crystal; system; functional; remark; quadrupole coupling C_Q of ¹⁷O [MHz]
a-InGaZnO4 (cooling rate 270 K/ps); "O atom (bonded to 2 In and 1 Ga; 3.20 Å from the defect) at interstitial H (charge +1; as a hydroxyl; nearest metals Ga at 2.4 Å, Ga at 2.6 Å, In at 2.7 Å, In at 2.8 Å and Ga at 2.9 Å)"; LAK on r²SCAN geometries; "such values missed their lab check; a learned potential made the glass; the sign means little, as η is near 1"; -4.15